First-principles data

PBE0-D3(BJ)/SMD//B3LYP-D4 run on aqueous cleavage of the Si-O bond of Si(OH)3-OSO2OH (a cluster model of SiO2 in sulfuric acid) by OH⁻ with N(CH3)4⁺, associative route in 1 M pre-associated etchant with 3 extra explicit solvent waters (remark: this method missed its lab check; no saddle was found, so a constrained structure stands in for it) finished: Gibbs energy of the second transition state relative to the separated reactants (Si-O breaks and H transfer, 25 °C) = -100.7 kJ/mol
ωB97M-V/C-PCM//B3LYP-D4 run on reaction in water in which peracetic acid oxidizes the Si–Si bond of Si(OH)3–Si(SiH3)3 (a molecular model of silicon), multistep oxidation in 1 M etchant with 3 extra explicit solvent waters (remark: this method missed its lab check; in ωB97M-V/SMD it lies below a neighboring minimum, so is no barrier from that side) finished: Gibbs energy of the second transition state relative to the separated reactants (H transfer, 25 °C) = 56.8 kJ/mol
ωB97M-V/C-PCM//B3LYP-D4 run on the aqueous cleavage of the B-O bond of BF2-OSi(OH)3 (a cluster model of borosilicate glass) by H2F3⁻, 3 further explicit waters, etchant at 1 mol/L, associative path (remark: this method missed its lab check; in ωB97M-V/SMD it lies below a neighboring minimum, so is no barrier from that side) finished: Gibbs energy of the second transition state relative to the separated reactants (H transfer, 25 °C) = -18.4 kJ/mol
ωB97M-V/C-PCM//B3LYP-D4 run on Sn-O bond breaking in Sn(CH3)2(OH)-OSn(OH)2CH3 by aqueous HF2⁻, as a cluster model of a tin-oxo resist, 3 additional explicit waters, etchant concentration 1 mol/L, via initial coordination of the entering group to the metal (remark: this method missed its lab check; no saddle was found, so a constrained structure stands in for it; includes the metal's uptake of water; the metal may hold too few waters; forms with a further bridge, which can be much lower, were left out) finished: Gibbs energy of the second transition state relative to the separated reactants (Sn-F forms, 25 °C) = -2.3 kJ/mol, Gibbs energy of the fourth transition state relative to the separated reactants (Sn-O breaks, 25 °C) = -14.0 kJ/mol
ωB97M-V/SMD//B3LYP-D4 run on the aqueous cleavage of the Si-Ge bond of SiH(GeH3)(OH)-GeH3 (a cluster model of SiGe) by OH⁻ with N(CH3)4⁺, 3 further explicit waters, etchant at 1 mol/L, its parts already together, associative path (remark: this method missed its lab check; in ωB97M-V/SMD it lies below a neighboring minimum, so is no barrier from that side) finished: Gibbs energy of the second transition state relative to the separated reactants (Si-Ge breaks, 25 °C) = -5.1 kJ/mol
LC-ωPBE-D3(BJ)/SMD//B3LYP-D4 run on aqueous cleavage of the Si-H bond of SiH(NH2)2-H (a cluster model of hydrogen-rich nitride or polysilazane) by water, microsolvated by 3 additional waters, in pure water, associative channel (remark: this method missed its lab check; in ωB97M-V/SMD it lies below a neighboring minimum, so is no barrier from that side) finished: Gibbs energy of the second transition state relative to the separated reactants (2 H transfers, 25 °C) = 42.0 kJ/mol
r²SCAN-D4/SMD//B3LYP-D4 run on the aqueous cleavage of the Sn-O bond of Sn(OH)3-OSn(OH)3 (a cluster model of SnO2) by H3PO4, 2 further explicit waters, etchant at 1 mol/L, a path on which the metal first binds the new group (remark: this method missed its lab check; no saddle was found, so a constrained structure stands in for it; includes the metal's uptake of water; the metal may hold too few waters; forms with a further bridge, which can be much lower, were left out) finished: Gibbs energy of the second transition state relative to the separated reactants (Sn-O forms, 25 °C) = -108.6 kJ/mol, Gibbs energy of the third transition state relative to the separated reactants (Sn-O breaks, 25 °C) = -75.2 kJ/mol
LC-ωPBE-D3(BJ)/SMD//B3LYP-D4 run on HCl attack on a GaCl2(H2O)-PH2 cluster representing GaP with Ga–P bond rupture in aqueous medium, 3 more waters included explicitly, 1 mol dm⁻³ etchant with its components already associated, metal first takes up the new ligand (remark: this method missed its lab check; the vibrations don't confirm a saddle; includes the metal's uptake of water; the metal may hold too few waters) finished: Gibbs energy of the second transition state relative to the separated reactants (Ga-Cl forms, 25 °C) = 3.5 kJ/mol
r²SCAN-D4/SMD//B3LYP-D4 run on aqueous cleavage of the Si-O bond of Si(OSiH3)2(SiH3)-OSiH3 (a cluster model of silicon's native oxide) by H3PO4, 3 additional explicit water molecules, 1 M etchant, associative mechanism (remark: this method missed its lab check; in ωB97M-V/SMD it lies below a neighboring minimum, so is no barrier from that side) finished: Gibbs energy of the second transition state relative to the separated reactants (Si-O breaks and H transfer, 25 °C) = 67.4 kJ/mol
r²SCAN-D4/SMD//B3LYP-D4 run on aqueous-phase reaction SiH3-SiH3 + OH⁻ (Si–Si cleavage, Si cluster model), no extra explicit H2O, [etchant] = 1 M, associative mechanism (remark: this method missed its lab check; no saddle was found, so a constrained structure stands in for it; in ωB97M-V/SMD it lies below a neighboring minimum, so is no barrier from that side; with so few waters the separated reactants lie too high, so the etchant seems too reactive) finished: Gibbs energy of the second transition state relative to the separated reactants (Si-Si breaks, 25 °C) = -12.5 kJ/mol
ωB97M-V/SMD//B3LYP-D4 run on the aqueous cleavage of the Si-Br bond of SiH3-Br by F⁻, 3 further explicit waters, etchant at 1 mol/L, associative path (remark: this method missed its lab check; no saddle was found, so a constrained structure stands in for it) finished: Gibbs energy of the second transition state relative to the separated reactants (Si-Br breaks, 25 °C) = -37.6 kJ/mol
ωB97M-V/SMD//B3LYP-D4 run on Hf(OH)3-OSi(OH)3 + HF2⁻ reaction in water (Hf–O bond breaking, Hf silicate cluster model), 3 additional explicit waters, etchant concentration 1 mol/L, via initial coordination of the entering group to the metal (remark: this method missed its lab check; includes the metal's uptake of water; the metal may hold too few waters; forms with a further bridge, which can be much lower, were left out) finished: Gibbs energy of the second transition state relative to the separated reactants (Hf-F forms, 25 °C) = -63.1 kJ/mol
ωB97M-V/SMD//B3LYP-D4 run on aqueous cleavage of the Si-Cl bond of Si(SiH3)3-Cl (a cluster model of silicon after a halogen's etch) by HO2⁻ (keeping its O-O bond), 3 additional explicit water molecules, 1 M etchant, associative mechanism (remark: this method missed its lab check; no saddle was found, so a constrained structure stands in for it; in ωB97M-V/SMD it lies below a neighboring minimum, so is no barrier from that side) finished: Gibbs energy of the second transition state relative to the separated reactants (Si-Cl breaks, 25 °C) = -61.0 kJ/mol
ωB97M-V/C-PCM//B3LYP-D4 run on the aqueous cleavage of the Si-O bond of Si(OH)2F-OSiH3 (a cluster model of SiO2) by H3PO4 with H3O⁺, 3 further explicit waters, etchant at 1 mol/L, its parts already together, associative path (remark: this method missed its lab check; in ωB97M-V/SMD it lies below a neighboring minimum, so is no barrier from that side) finished: Gibbs energy of the second transition state relative to the separated reactants (2 H transfers, 25 °C) = 76.7 kJ/mol, Gibbs energy of the third transition state relative to the separated reactants (Si-O breaks, 25 °C) = 74.0 kJ/mol